Computed values

compound & system & theory & Al-Cl distance (bond that the reaction forms) [Å] & Al-Cl Mayer bond order (bond that the reaction forms) \\
\hline
intermediate of the gas-phase ligand exchange WO2Cl2 + Al(N(CH3)2)3 → WO2(N(CH3)2)Cl + Al(N(CH3)2)2Cl & spin multiplicity 1, containing both the breaking and the forming bonds & ωB97X-D3(BJ) & 2.26 & 0.70 \\